With PET-MAD-S 1.6 (machine-learned potential), we obtain for Ti2HfCN2 [No. 139] (remark: without LO-TO splitting) a maximum zone-center phonon frequency (no LO-TO splitting) of 617 cm⁻¹.
With DFT (PBE), we obtain for Ga5PAs2Sb2 [Imm2] (remark: without LO-TO splitting) a maximum zone-center phonon frequency (no LO-TO splitting) of 324 cm⁻¹.
Calculations on Fe2PtPd [No. 47] with DFT (PBEsol) (remark: without LO-TO splitting) yield a maximum zone-center phonon frequency (no LO-TO splitting) of 245 cm⁻¹.
With MACE-MPA-0 (machine-learned potential), we obtain for AuCuSn8 [No. 21] (remark: without LO-TO splitting) a maximum zone-center phonon frequency (no LO-TO splitting) of 130 cm⁻¹.
Calculations on FePdAs2Se2 [No. 4] with DFT (PBEsol) (remark: without LO-TO splitting) yield a maximum zone-center phonon frequency (no LO-TO splitting) of 309 cm⁻¹.
Calculations on ordered In0.4Ga0.2Al0.4As [No. 160] with PET-OMat-S (machine-learned potential) (remark: without LO-TO splitting) yield a maximum zone-center phonon frequency (no LO-TO splitting) of 354 cm⁻¹.
Calculations on TaNiSi [No. 216] with PET-OMat-S (machine-learned potential) (remark: without LO-TO splitting) yield a maximum zone-center phonon frequency (no LO-TO splitting) of 303 cm⁻¹.
With DFT (PBEsol), we obtain for CuSn4 [No. 68] (remark: without LO-TO splitting) a maximum zone-center phonon frequency (no LO-TO splitting) of 159 cm⁻¹.
With DFT (PBEsol), we obtain for TiCoNiAl [No. 99] (remark: without LO-TO splitting) a maximum zone-center phonon frequency (no LO-TO splitting) of 368 cm⁻¹.
With DFT (PBE), we obtain for HfZr2N3 [P-3m1] (remark: without LO-TO splitting) a maximum zone-center phonon frequency (no LO-TO splitting) of 509 cm⁻¹.
With DFT (PBE), we obtain for Ga2AlPAs2 [P3m1] (remark: without LO-TO splitting) a maximum zone-center phonon frequency (no LO-TO splitting) of 414 cm⁻¹.
With PET-MAD-S 1.6+D3(BJ) (machine-learned potential), we obtain for InSbSeTe2 [No. 160] (remark: without LO-TO splitting) a maximum zone-center phonon frequency (no LO-TO splitting) of 188 cm⁻¹.
With DFT (PBEsol), we obtain for ordered InP0.5Sb0.5 [No. 160] (remark: without LO-TO splitting) a maximum zone-center phonon frequency (no LO-TO splitting) of 293 cm⁻¹.
With DFT (PBE), we obtain for Ca3SSe2 [P-6m2] (remark: without LO-TO splitting) a maximum zone-center phonon frequency (no LO-TO splitting) of 278 cm⁻¹.
With MACE-MPA-0 (machine-learned potential), we obtain for Al2PAs [R-3m] (remark: without LO-TO splitting) a maximum zone-center phonon frequency (no LO-TO splitting) of 286 cm⁻¹.
Calculations on ordered Mg0.2Zn0.8O [No. 82] with DFT (PBEsol) (remark: without LO-TO splitting) yield a maximum zone-center phonon frequency (no LO-TO splitting) of 539 cm⁻¹.
Calculations on Co2Ag [No. 139] with PET-OMat-S (machine-learned potential) (remark: without LO-TO splitting) yield a maximum zone-center phonon frequency (no LO-TO splitting) of 241 cm⁻¹.
With SevenNet-l3i5 (machine-learned potential), we obtain for In4AlSb5 [Cm] (remark: without LO-TO splitting) a maximum zone-center phonon frequency (no LO-TO splitting) of 259 cm⁻¹.
Calculations on SnPtS4 [No. 74] with SevenNet-0 (machine-learned potential) (remark: without LO-TO splitting) yield a maximum zone-center phonon frequency (no LO-TO splitting) of 329 cm⁻¹.
Calculations on ordered GaP0.25As0.25Sb0.5 [No. 8] with DFT (PBEsol) (remark: without LO-TO splitting) yield a maximum zone-center phonon frequency (no LO-TO splitting) of 341 cm⁻¹.
Calculations on BiAuO3 [No. 40] with SevenNet-l3i5 (machine-learned potential) (remark: without LO-TO splitting) yield a maximum zone-center phonon frequency (no LO-TO splitting) of 616 cm⁻¹.
With PET-OMat-S (machine-learned potential), we obtain for ordered Hf0.5Zr0.5N [No. 141] (remark: without LO-TO splitting) a maximum zone-center phonon frequency (no LO-TO splitting) of 487 cm⁻¹.
Calculations on ordered Sc0.6In0.2Al0.2N [No. 107] with PET-OMat-S (machine-learned potential) (remark: without LO-TO splitting) yield a maximum zone-center phonon frequency (no LO-TO splitting) of 757 cm⁻¹.
Calculations on HfZrNbN3 [P21/m] with MACE-MPA-0 (machine-learned potential) (remark: without LO-TO splitting) yield a maximum zone-center phonon frequency (no LO-TO splitting) of 546 cm⁻¹.